Q: What does CCSD(T)//ωB97X-D3(BJ) give for gaseous VMe (name: methylvanadium) (remark: not checked against measurements; a structure keeps a stray imaginary mode)?
A: The adiabatic ionization energy is 6.74 eV.

Task: estimate the DFT (PBEsol) result for randomly placed B atoms on Si sites in cubic NiSi$_{2}$ (Fm$\bar{3}$m) (12.1 defects per 100 lattice sites, i.e. 18% of the Si sublattice).
Answer: typical distance from B to the nearest B 3.04 Å, typical distance from B to the nearest Ni 2.15 Å, typical distance from B to the nearest Si 2.39 Å, typical distance from Ni to the nearest Ni 3.53 Å, typical distance from Ni to the nearest Si 2.25 Å and typical distance from Si to the nearest Si 2.58 Å

Task: estimate the CCSD(T)//ωB97X-D3(BJ) result for the gas-phase dissociation HfCl(OMe)2 → Hf(OMe)2 + Cl (remark: not checked against measurements).
Answer: bond dissociation energy at 0 K 4.96 eV

Task: estimate the DD-r2SCAN result for F on O's site next to interstitial H in HfSiO4 (I41/amd) (in its lowest form at each charge) (remark: the pair may not be bound; not checked against measurements).
Answer: lowest principal value of the elastic dipole (positive if it expands the crystal) (charge +2, Fermi level at the valence band top) 2.9 eV, middle principal value of the elastic dipole (positive if it expands the crystal) (charge +2, Fermi level at the valence band top) 5.2 eV and highest principal value of the elastic dipole (positive if it expands the crystal) (charge +2, Fermi level at the valence band top) 8.0 eV

Q: What does r2SCAN meta-GGA give for a Zn atom (bonded to 4 O; 2.28 Å from the defect) at interstitial H (charge -1; as a hydroxyl; nearest metals Zn at 2.3 Å, Zn at 2.4 Å, Ga at 2.4 Å, Zn at 2.7 Å and Zn at 2.9 Å) in amorphous In-Ga-Zn-O (In:Ga:Zn = 1:3:6) (remark: not checked against measurements; a learned potential made the glass; metals trap two of the electrons, and in HSE06 such forms are almost never as stable as charge +1; without the cell's charged background, about 0.2 eV higher per unit of positive charge; with the core hole its sign may differ)?
A: The initial-state Zn 1s binding-energy shift (relative to its element's mean in the defect-free film) is 0.27 eV and the initial-state Zn 1s binding-energy shift (relative to the same atom without the defect) is 0.28 eV.

Q: What does PBEsol + dilute-defect thermodynamics with r2SCAN vibrations give for a vacant Al site in tetragonal Al$_{3}$Ti (I4/mmm) (multiplicity 2, point symmetry D_4h, Strukturbericht D0_22) (remark: the same calculation in r2SCAN missed its lab check on diffusion in compounds)?
A: The log10 of the equilibrium concentration per lattice site at 400 °C (stoichiometric crystal) is -17.2, the log10 of the equilibrium concentration per lattice site at 400 °C (0.2 at.% excess Al) is -18.9 and the log10 of the equilibrium concentration per lattice site at 400 °C (0.2 at.% excess Ti) is -15.6.

Q: What does ωB97M-V//ωB97X-D3(BJ) give for the gas-phase dissociative electron attachment e⁻ + Ta(allyl)Cl4 → Ta(allyl)Cl3⁻ + Cl (remark: not checked against measurements)?
A: The thermochemical threshold energy at 0 K is 1.05 eV.

Q: What does r2SCAN meta-GGA give for an O vacancy holding one H in amorphous In-Ga-Zn oxide (In:Ga:Zn = 3:1:2) (mean over sites) (remark: a learned potential made the glass; not checked against measurements; leaves out levels buried in the valence band, so may be too shallow; some of its traps are shallow in r2SCAN, and may ionise in a larger cell)?
A: The filled Kohn-Sham defect level relative to the conduction band minimum (charge -1) is -0.05 eV.

Task: estimate the PBE0-D3(BJ)//ωB97X-D3(BJ) result for the gas-phase dissociative ionization e⁻ + MoO2EtCl → MoO2Et + Cl⁺ + 2 e⁻ (remark: not checked against measurements).
Answer: thermochemical threshold energy at 0 K 17.24 eV

Q: What does r2SCAN meta-GGA give for an O atom (bonded to 3 Ga; 2.08 Å from the defect) at interstitial H (charge -1; as a hydroxyl; nearest metals Ga at 2.6 Å, Zn at 2.7 Å, Ga at 3.1 Å, Ga at 3.2 Å and Ga at 3.3 Å) in amorphous Ga-Zn oxide (Ga:Zn = 5:1) (remark: not checked against measurements; a learned potential made the glass; metals trap two of the electrons, and in HSE06 such forms are almost never as stable as charge +1; includes a lasting rearrangement of the glass; without the cell's charged background, about 0.2 eV higher per unit of positive charge; with the core hole its sign may differ)?
A: The initial-state O 1s binding-energy shift (relative to its element's mean in the defect-free film) is 0.26 eV and the initial-state O 1s binding-energy shift (relative to the same atom without the defect) is 0.05 eV.

Task: estimate the r2SCAN+rVV10 result for tetrakis(dimethylamido)hafnium adsorbed on a full inhibitor layer of hexanethiol (bound by HexSH → C6H13S* + ½ H2; 5.7 per nm²) on bare Ru(0001) (1.57 nm² cell) (remark: not checked against measurements).
Answer: molecular adsorption energy (negative if bound) -0.49 eV

Task: estimate the HSE06 on r2SCAN geometries result for β-Ga2O3 (C2/m) with B on 4.17% of the Ga sites (1.6×10²¹ cm⁻³) (periodic array of neutral dopants, site beside 4 O, at the undoped r2SCAN lattice, site symmetry m, no spin-orbit coupling) (remark: not checked against measurements; another form is close in energy, and other methods may prefer it).
Answer: number of free carriers per dopant in the host's bands 0.00

Task: estimate the DFT-LDA result for Ga-substituted wurtzite Al$_{0.67}$Sc$_{0.33}$N (16.7% cation-site substitution) ((0001)-oriented film at -2% epitaxial strain, biaxial, one Al$_{24}$Sc$_{16}$Ga$_{8}$N$_{48}$ special quasirandom structure, uniform switching through the hexagonal layered (h-BN-type) phase) (remark: the same calculation in r2SCAN+rVV10 missed its lab check; real films switch at far lower fields).
Answer: intrinsic coercive field from the path's steepest slope (forward) 29.9 MV/cm and intrinsic coercive field from the path's steepest slope (backward) 30.1 MV/cm

Task: estimate the rev-vdW-DF2 result for the surface reaction CH$_{3}$C(N)CH$_{2}$O(ads) + O(ads) → CH$_{3}$C(N)CHO(ads) + OH(ads) on Cu(111) (remark: not checked against measurements).
Answer: reaction energy (each species adsorbed separately) -0.41 eV

Q: What does scalar-relativistic PBE0 give for the Rh + Os system (two neutral atoms in free space) (CM-frame energies, classical scattering off the repulsive wall of the lowest electronic state found) (remark: not checked against measurements)?
A: The momentum-transfer cross section (at 100 eV) is 4.80 Å², the momentum-transfer cross section (at 300 eV) is 3.30 Å², the momentum-transfer cross section (at 1000 eV) is 1.99 Å² and the momentum-transfer cross section (at 3000 eV) is 1.13 Å².

Task: estimate the ωB97M-V//ωB97X-D3(BJ) result for gaseous Mo(CO)2(PH3) (name: dicarbonyl(phosphine)molybdenum).
Answer: change in the anion's energy on relaxing from the neutral's geometry -0.03 eV